Computed values

When Ca$_{3}$BaO$_{4}$ (Pm$\bar{3}$m) is calculated with SevenNet-0 (machine-learned potential) (remark: doubtful: the cell and its end members may not have kept one structure), the ΔH$_{mix}$ relative to BaO (Fm$\bar{3}$m) and CaO (Fm$\bar{3}$m) is 186.4 meV atom⁻¹.